Calculated properties

| compound | symmetry | functional | result |
|---|---|---|---|
| Ba2HgSb2 | Cmc21 | HSEsol | theoretical smallest direct gap 0.489 eV; hole mass (harmonic mean over directions) 0.214 m_e |
| KPtO₆I | P312 | HSE06 hybrid DFT | theoretical smallest direct gap 4.011 eV |